DFT results

r2SCAN+rVV10 gives Na/Al co-substituted wurtzite ZnO with cation-site fractions of 16.7% Na and 16.7% Al (0 GPa, Zn₃₂Na₈Al₈O₄₈ quasirandom supercell, single configuration) an average Born dynamical charge of Zn transverse to the c axis of 2.01 e, a mean Z*zz of Zn (z ∥ c) of 2.07 e, an average Born dynamical charge of Na transverse to the c axis of 0.99 e, a mean Z*zz of Na (z ∥ c) of 1.04 e, an average Born dynamical charge of Al transverse to the c axis of 2.65 e and a mean Z*zz of Al (z ∥ c) of 2.70 e.
r2SCAN+rVV10 gives wurtzite ZnO:La with 12.5% cation-site substitution and 6.25% of cation sites vacant for charge compensation (0 GPa, Zn₃₉La₆O₄₈ quasirandom supercell, single configuration) (remark: the cell is held, and may deform if free) an average Born dynamical charge of Zn transverse to the c axis of 2.06 e, a mean Z*zz of Zn (z ∥ c) of 2.11 e, an average Born dynamical charge of La transverse to the c axis of 4.03 e, a mean Z*zz of La (z ∥ c) of 4.13 e, an average Born dynamical charge of O transverse to the c axis of -2.18 e and a mean Z*zz of O (z ∥ c) of -2.23 e.
r2SCAN+rVV10 gives wurtzite ZnO:Sn with 4.17% cation-site substitution and 4.17% of cation sites vacant for charge compensation (0 GPa, Zn₄₄Sn₂O₄₈ quasirandom supercell, single configuration) an average Born dynamical charge of Zn transverse to the c axis of 2.09 e, a mean Z*zz of Zn (z ∥ c) of 2.13 e, an average Born dynamical charge of Sn transverse to the c axis of 3.33 e, a mean Z*zz of Sn (z ∥ c) of 4.15 e, an average Born dynamical charge of O transverse to the c axis of -2.06 e and a mean Z*zz of O (z ∥ c) of -2.12 e.